With r²SCAN, we obtain for a neutral N interstitial defect in Ca₂PtNi₃ in R3̄m, #166 (24-site supercell, all Δμ = 0 relative to the elemental phases) an E_f of -0.74 eV. Calculations on neutral antisite Ti on the W sublattice in TiW₂ in Fd3̄m, #227 (24-atom host supercell, Ti-rich regime) with PBEsol yield an E_f of 0.01 eV. Calculations on neutral antisite Se on the Tl sublattice in Ni₂TlSe₂ in I4/mmm, #139 (25-site supercell, all Δμ = 0 relative to the elemental phases) with r²SCAN yield an E_f of 1.42 eV. With PBEsol, we obtain for a neutral Se vacancy (next to 2 Cd and 2 Zn) in Cd2HgZnSe4 in Amm2 (32-atom cell, from the pure elements) an E_f of 2.84 eV. With SOGGA, we obtain for a neutral Hg interstitial in Ca₂HgBr₆ in C2/m, #12 (27-site supercell, all Δμ = 0 relative to the elemental phases) (remark: doubtful: it includes the strain energy of another functional's geometry) an E_f of 0.80 eV. Calculations on a neutral Pt monovacancy in RuPt in R3̄m, #166 (32-atom host supercell, Pt-rich regime) with PBEsol yield an E_f of 1.60 eV. Calculations on a neutral Pt monovacancy in Ti₂IrPtCu₂Al₂ in P4̄m2, #115 (32-site supercell, all Δμ = 0 relative to the elemental phases) with SOGGA11 (remark: doubtful: it includes the strain energy of another functional's geometry) yield an E_f of 2.97 eV. Calculations on neutral antisite Te on the Sc sublattice (site 2 of 2) in Sc₆As₅Te in C2/m, #12 (36-site supercell, all Δμ = 0 relative to the elemental phases) with PBEsol yield an E_f of 4.90 eV. Calculations on a neutral Si vacancy (site 3 of 12) in SnGe3Si12 in Cm (48-atom cell, from the pure elements) with BEEF-vdW (remark: doubtful: it includes the strain energy of another functional's geometry) yield an E_f of 3.05 eV. Calculations on a neutral N monovacancy (next to 3 In and 1 Sc) in ScIn₄AlN₆ in C2, #5 (36-site supercell, all Δμ = 0 relative to the elemental phases) with r²SCAN+D3(BJ) (remark: doubtful: it includes the strain energy of another functional's geometry) yield an E_f of 2.27 eV. Calculations on neutral antisite Zn on the Hf sublattice (18-fold site) in Hf₃Cu₂Zn₉ in C2/m, #12 (28-site supercell, all Δμ = 0 relative to the elemental phases) with PBEsol yield an E_f of 1.16 eV. Calculations on neutral antisite Ge on the Ni sublattice in SrNiGe₂ in R3̄m, #166 (32-site supercell, all Δμ = 0 relative to the elemental phases) with HSE06 (remark: doubtful: it includes the strain energy of another functional's geometry) yield an E_f of 1.61 eV. With r²SCAN+D4, we obtain for a neutral Zn vacancy (site 3 of 3) in Ca2Zn4Ga3Si in P-4m2 (30-atom cell, from the pure elements) an E_f of 0.40 eV. With r²SCAN, we obtain for a neutral Ag monovacancy in ZrPd₂Ag in P4/mmm, #123 (32-site supercell, all Δμ = 0 relative to the elemental phases) an E_f of 0.97 eV. Calculations on a neutral Sb monovacancy (next to 1 B and 3 Ga) in GaBSb₂ in R3m, #160 (28-site supercell, all Δμ = 0 relative to the elemental phases) with PET-OMat-S (machine-learned potential) yield an E_f of 1.01 eV. Calculations on a neutral Ga monovacancy (site 1 of 2) in CaYAu₂Ga₄ in Amm2, #38 (32-site supercell, all Δμ = 0 relative to the elemental phases) with BEEF-vdW (remark: doubtful: it includes the strain energy of another functional's geometry) yield an E_f of 0.96 eV.